Task: estimate the GGA-PBEsol result for NaHg2 (P6/mmm, no. 191) (geometry optimized at the r²SCAN level) (remark: the lattice has imaginary phonons at 295 K in one or more functionals).
Answer: average Fermi velocity 11.3 ×10⁵ m/s

Q: What does GGA-PBEsol give for NaCl-type mercury telluride (geometry optimized at the r²SCAN level) (remark: without dispersion, so weakly bound layers or chains may lie too far apart; the lattice has imaginary phonons at 295 K in one or more functionals)?
A: The average Fermi velocity is 9.31 ×10⁵ m/s.

Q: What does GGA-PBEsol give for CaPtAs (I4_1md, no. 109) (geometry optimized at the r²SCAN level)?
A: The average Fermi velocity is 4.66 ×10⁵ m/s.

Q: What does GGA-PBEsol give for rocksalt titanium nitride (Fm-3m, no. 225) (geometry optimized at the r²SCAN level)?
A: The average Fermi velocity is 7.45 ×10⁵ m/s.

Task: estimate the r²SCAN result for Zr2InN (P63/mmc) (r2SCAN structure).
Answer: average Fermi velocity 5.15 ×10⁵ m/s

Task: estimate the LAK result for Ti2Rh (I4/mmm, no. 139) (geometry optimized at the r²SCAN level).
Answer: average Fermi velocity 4.98 ×10⁵ m/s

Task: estimate the HSE result for Hf2Ni (I4/mcm, no. 140) (geometry optimized at the r²SCAN level).
Answer: average Fermi velocity 3.10 ×10⁵ m/s

Q: What does r2SCAN + spin-orbit coupling give for Sr2Rh (Fm-3m) (r2SCAN structure) (remark: the lattice has imaginary phonons at 295 K in one or more functionals)?
A: The average Fermi velocity is 3.64 ×10⁵ m/s.

Task: estimate the GGA-PBEsol result for CrB-type calcium monosilicide (Cmcm, no. 63) (r2SCAN-optimized geometry with lattice parameters c < a < b).
Answer: average Fermi velocity 4.41 ×10⁵ m/s

Q: What does LAK give for Cs3Cu8Se6 (C2/m, no. 12) (relaxed using the r2SCAN functional, b the shortest axis and a the longest)?
A: The average Fermi velocity is 2.36 ×10⁵ m/s.

Q: What does HSE give for C15b Laves phase MgCu4Sn (geometry optimized at the r²SCAN level)?
A: The average Fermi velocity is 10.2 ×10⁵ m/s.

Task: estimate the GGA-PBEsol result for BaRu2P2 (I4/mmm, no. 139) (geometry optimized at the r²SCAN level).
Answer: average Fermi velocity 5.16 ×10⁵ m/s

Task: estimate the GGA-PBEsol result for LuPt2Si2 (I4/mmm) (r2SCAN structure).
Answer: average Fermi velocity 5.85 ×10⁵ m/s

Task: estimate the LAK result for BaTl2 (P63/mmc) (r2SCAN structure).
Answer: average Fermi velocity 7.03 ×10⁵ m/s

Q: What does GGA-PBEsol give for YZnAl (P6_3/mmc, no. 194) (geometry optimized at the r²SCAN level)?
A: The average Fermi velocity is 5.14 ×10⁵ m/s.

Task: estimate the HSE result for tetragonal dimolybdenum nitride (geometry optimized at the r²SCAN level) (remark: the lattice has imaginary phonons at 295 K in one or more functionals).
Answer: average Fermi velocity 5.54 ×10⁵ m/s

Task: estimate the r2SCAN + spin-orbit coupling result for Mg2Pb (Pnma) (r2SCAN structure, axes b < a < c).
Answer: average Fermi velocity 7.24 ×10⁵ m/s

Q: What does r²SCAN give for Ba (barium) (Im-3m, no. 229) (geometry optimized at the r²SCAN level) (remark: the structure isn't fully relaxed)?
A: The average Fermi velocity is 4.36 ×10⁵ m/s.

Task: estimate the LAK result for PdHg (P213) (r2SCAN structure).
Answer: average Fermi velocity 7.43 ×10⁵ m/s

Q: What does r²SCAN give for B2 MgAg (geometry optimized at the r²SCAN level)?
A: The average Fermi velocity is 14.0 ×10⁵ m/s.

Q: What does GGA-PBEsol give for beta1-divanadium hydride (r2SCAN cell and atomic positions, with c > a > b) (remark: the lattice has imaginary phonons at 295 K in one or more functionals)?
A: The average Fermi velocity is 4.40 ×10⁵ m/s.

Q: What does LAK give for LaRu4Sb12 (Im-3, no. 204) (geometry optimized at the r²SCAN level)?
A: The average Fermi velocity is 2.70 ×10⁵ m/s.

Task: estimate the LAK result for Li2AgIn (F-43m) (r2SCAN structure).
Answer: average Fermi velocity 11.7 ×10⁵ m/s

Q: What does HSE give for TiP-type HfAs (P63/mmc) (r2SCAN structure)?
A: The average Fermi velocity is 6.04 ×10⁵ m/s.

Q: What does GGA-PBEsol give for B2 TiBe (geometry optimized at the r²SCAN level)?
A: The average Fermi velocity is 3.43 ×10⁵ m/s.

Q: What does r²SCAN give for cubic Laves phase CaPt2 (geometry optimized at the r²SCAN level)?
A: The average Fermi velocity is 5.45 ×10⁵ m/s.

Q: What does HSE give for Ti3AlC (Pm-3m, no. 221) (geometry optimized at the r²SCAN level) (remark: the lattice has imaginary phonons at 295 K in one or more functionals)?
A: The average Fermi velocity is 4.22 ×10⁵ m/s.

Task: estimate the r²SCAN result for Ca2Ni12As7 (P-6) (r2SCAN structure).
Answer: average Fermi velocity 2.41 ×10⁵ m/s

Task: estimate the r2SCAN + spin-orbit coupling result for LaRu2P2 (I4/mmm) (r2SCAN structure).
Answer: average Fermi velocity 5.30 ×10⁵ m/s

Task: estimate the LAK result for LuCuSi (P6_3/mmc, no. 194) (geometry optimized at the r²SCAN level).
Answer: average Fermi velocity 5.30 ×10⁵ m/s

Task: estimate the GGA-PBEsol result for CaSn3 (Pm-3m, no. 221) (geometry optimized at the r²SCAN level) (remark: the lattice has imaginary phonons at 295 K in one or more functionals).
Answer: average Fermi velocity 9.95 ×10⁵ m/s

Q: What does r²SCAN give for Ta4N5 (I4/m, no. 87) (geometry optimized at the r²SCAN level)?
A: The average Fermi velocity is 9.08 ×10⁵ m/s.